DFT results

TASK gives a N_O center in La5Si3O [P6_3/mcm, hexagonal] (1 out of 4) a density of states within about 0.4 eV of the Fermi level of 0.381 states/eV per atom. r2SCAN predicts that the RbAgI2(100) surface [I-4m2, tetragonal] (d_slab = 6.7 Å) (remark: doubtful: the cell's symmetry or starting geometry may have kept it from a lower structure) has an ionization potential of 4.76 eV.